Calculated properties

Ca4BiAsO (Cmcm, #63) was studied in SevenNet-l3i5+D3(BJ) (machine-learned potential), where its B0 equals 52 GPa.
Ni3Al3Ga (R-3m, #166) was studied in MACE-MPA-0 (machine-learned potential), where its B0 equals 140 GPa.